DFT results

Task: estimate the r2SCAN result for Ga4 Pt13 Y6 (Im-3m).
Answer: N(E) within ~0.4 eV of EF 0.349 states/eV per atom

Task: estimate the r2SCAN result for Ta replacing Ti (TaTi) (site 2 of 2) in Ir3 Rh3 Ti2 (P-6m2) (1 in 6).
Answer: N(E) within ~0.4 eV of EF 0.732 states/eV per atom

Task: estimate the r2SCAN result for Li substituting for Zn in MgAgZn (P-6m2) (1 in 12).
Answer: N(E) within ~0.4 eV of EF 0.264 states/eV per atom

Q: What does N12 give for A15 Cr3Ge?
A: The N(E) within ~0.4 eV of EF is 0.790 states/eV per atom.

Task: estimate the r2SCAN result for neutral Si on the Ge site (SiGe) (next to 4 Si) in C1 Ge4 Si9 (Cm) (28-atom cell).
Answer: N(E) within ~0.4 eV of EF 0.057 states/eV per atom

Q: What does SOGGA give for Y replacing Hf (YHf) in Ge1 Hf2 (I4/mcm) (1 in 16)?
A: The N(E) within ~0.4 eV of EF is 0.528 states/eV per atom.

Task: estimate the PBEsol result for a neutral vacant Mo site (VMo) (site 2 of 2) in Ir1 Mo2 Rh1 (Pmm2) (32-atom cell).
Answer: N(E) within ~0.4 eV of EF 0.837 states/eV per atom

Task: estimate the PBEsol result for a neutral vacant In site (VIn) (10-fold site) in In3 Sr2 (Fdd2) (30-atom cell).
Answer: N(E) within ~0.4 eV of EF 0.587 states/eV per atom

Q: What does LDA give for Ba2 Bi1 O6 Sn1 (Fm-3m)?
A: The N(E) within ~0.4 eV of EF is 0.108 states/eV per atom.

Task: estimate the HSE06 result for Ta replacing Zr (TaZr) in Cu2 Nb1 Si4 Zr1 (P4mm) (1 in 4).
Answer: N(E) within ~0.4 eV of EF 0.162 states/eV per atom

Task: estimate the HSE06 result for Ta replacing Hf (TaHf) in Hf1 Ir1 Rh1 Sn1 (I-4m2) (1 in 8).
Answer: N(E) within ~0.4 eV of EF 0.299 states/eV per atom

Q: What does PBEsol give for Ag replacing Pd (AgPd) in La1 P1 Pd1 (P63/mmc) (1 in 8) (remark: doubtful)?
A: The N(E) within ~0.4 eV of EF is 0.544 states/eV per atom.

Task: estimate the rev-vdW-DF2 result for a neutral Ir vacancy in MgIrZn2O6 (R3) (40-atom cell).
Answer: N(E) within ~0.4 eV of EF 0.478 states/eV per atom

Task: estimate the r²SCAN+D3(BJ) result for Pd2AuCu2 (Cmcm).
Answer: N(E) within ~0.4 eV of EF 0.499 states/eV per atom

Q: What does optB88-vdW give for Se replacing O (SeO) (next to 2 Ir) in pyrochlore Y2Ir2O7 (1 in 28)?
A: The N(E) within ~0.4 eV of EF is 0.462 states/eV per atom.

Q: What does PBEsol give for Al3 Ir3 Ta2 (P-4m2)?
A: The N(E) within ~0.4 eV of EF is 0.643 states/eV per atom.

Task: estimate the HSE06 result for Cd replacing Zn (CdZn) in Ca1 Rh1 Zn1 (C2/m) (1 in 12).
Answer: N(E) within ~0.4 eV of EF 0.373 states/eV per atom

Q: What does r²SCAN+D3(BJ)-ATM give for Sb replacing W (SbW) (site 1 of 2) in Mo1 S8 Sn1 W2 (Pmm2) (1 in 4)?
A: The N(E) within ~0.4 eV of EF is 0.269 states/eV per atom.

Q: What does LDA give for Ti2AgAl5 (P4/mmm)?
A: The N(E) within ~0.4 eV of EF is 0.437 states/eV per atom.

Q: What does TASK give for Pt substituting for Ti in TiPdGe (P31m) (1 in 9)?
A: The N(E) within ~0.4 eV of EF is 0.598 states/eV per atom.

Q: What does HSE03+SOC give for a neutral N interstitial (N_i) in C5 Ti1 Zr4 (R-3m) (30-atom cell)?
A: The N(E) within ~0.4 eV of EF is 0.134 states/eV per atom.

Task: estimate the r²SCAN-L result for Pd1 Tl1 Yb1 (P31m).
Answer: N(E) within ~0.4 eV of EF 0.436 states/eV per atom

Task: estimate the PBEsol result for a neutral vacant Zn site (VZn) (site 1 of 3) in Au6 Mg1 Zn5 (C2/m) (24-atom cell) (remark: doubtful).
Answer: N(E) within ~0.4 eV of EF 0.248 states/eV per atom

Q: What does PBEsol give for C2 N1 Ti8 (C2/m)?
A: The N(E) within ~0.4 eV of EF is 0.909 states/eV per atom.

Q: What does PBEsol give for Si substituting for Bi in PtAgBi2 (P-3m1) (1 in 18)?
A: The N(E) within ~0.4 eV of EF is 0.373 states/eV per atom.

Q: What does HISS give for a neutral C interstitial (C_i) in Hf1 N3 Sc2 (P-3m1) (24-atom cell)?
A: The N(E) within ~0.4 eV of EF is 0.129 states/eV per atom.

Q: What does PBEsol give for Pt9 Y1 Zr2 (P4/mmm)?
A: The N(E) within ~0.4 eV of EF is 0.354 states/eV per atom.

Task: estimate the PBEsol+SOC result for neutral Sc on the In site (ScIn) in Co1 In1 Ir1 Sc1 (F-43m) (32-atom cell) (remark: doubtful).
Answer: N(E) within ~0.4 eV of EF 0.449 states/eV per atom

Q: What does r2SCAN give for a neutral Rh vacancy in YbRh2Si2 (I4/mmm) (25-atom cell) (remark: doubtful)?
A: The N(E) within ~0.4 eV of EF is 2.476 states/eV per atom.

Q: What does PBEsol give for W replacing vanadium (W_V) in A15-type V3Ge (1 in 24)?
A: The N(E) within ~0.4 eV of EF is 1.224 states/eV per atom.

Q: What does MS-PBEl give for Ag1 Pd2 Sn1 (Fm-3m)?
A: The N(E) within ~0.4 eV of EF is 0.389 states/eV per atom.

Task: estimate the r2SCAN result for Ga1 Ni1 Zr1 (P-62m).
Answer: N(E) within ~0.4 eV of EF 0.432 states/eV per atom